tetragonal ordered Mg₀.₅Zn₀.₅O in I4₁/amd, no. 141 by HSE06 hybrid DFT -> computed Eg 3.8 eV [experiment: Mg0.5Zn0.5O (alloy): band gap 4.5 eV (film)]
monoclinic BiIn₂O₃F₃ in P2₁/c, no. 14 by G0W0 with spin-orbit coupling -> computed Eg 4.1 eV
Li3Cd2SbO6 in C2/m by r2SCAN meta-GGA -> computed Eg 2.2 eV
tetragonal CsTlTe₂ in I4/mcm, no. 140 by HSE06 hybrid DFT -> computed Eg 0.9 eV
Hf2ZrO6 in P21/c by HSE06 hybrid DFT -> computed Eg 5.4 eV
Rb2ScHfO3N in Pmm2 by HSE06 hybrid DFT -> computed Eg 3.8 eV
cubic Ca₃Al₂Si₃O₁₂ in Ia3̄d, no. 230 by HSE06 hybrid DFT -> computed Eg 7.1 eV
AlTa2O6 in Cmmm by r2SCAN meta-GGA -> computed Eg 0.4 eV
triclinic Cu₁₂AsSe₃S₂ in P1̄, no. 2 by DFT (PBEsol) -> computed Eg 0.0 eV
tetragonal MgIn₂SnSb₄ in I4̄2m, no. 121 by HSE06 hybrid DFT -> computed Eg 0.7 eV
tetragonal LaAuAl₆ in P4/mmm, no. 123 by r2SCAN meta-GGA -> computed Eg 0.0 eV
Ba2XeO6 in Fm-3m by HSE06 hybrid DFT -> computed Eg 4.0 eV
tetragonal OsInGa₂ in P4₂/mnm, no. 136 by r2SCAN+rVV10 (remark: without spin-orbit coupling) -> computed Eg 0.0 eV
orthorhombic LaRhO₃ by HSE06 hybrid DFT -> computed Eg 2.1 eV [experiment: band gap 1.35 eV]
orthorhombic ordered Ba₀.₂₅Sr₀.₇₅B₂S₄ in P222, no. 16 by r2SCAN meta-GGA -> computed Eg 2.7 eV
monoclinic CdZnAlAsSe₂ in P2, no. 3 by G0W0 with spin-orbit coupling -> computed Eg 2.0 eV
Ca2Hf7O16 in P-31m by HSE06 hybrid DFT -> computed Eg 5.5 eV
rhombohedral TlZn₆Be₆AuS₁₄ in R3, no. 146 by r2SCANh -> computed Eg 1.9 eV
RbPt2IrSe6 in P63/mcm by HSE06 hybrid DFT -> computed Eg 1.9 eV
Nb20Co3Pt6Al in P2/m by r2SCAN meta-GGA -> computed Eg 0.0 eV
defect chalcopyrite HgAl₂S₄ by r2SCAN+rVV10 -> computed Eg 2.5 eV
monoclinic ordered In₀.₂₅Ga₀.₇₅BO₃ in P2₁/c, no. 14 by HSE06 hybrid DFT -> computed Eg 5.8 eV
orthorhombic PdMo₂O₈ in Pnnm, no. 58 by HSE06 hybrid DFT -> computed Eg 3.3 eV
triclinic Mg₁₃ZnGe₁₄Sb₂₇P in P1, no. 1 by HSEsol -> computed Eg 1.0 eV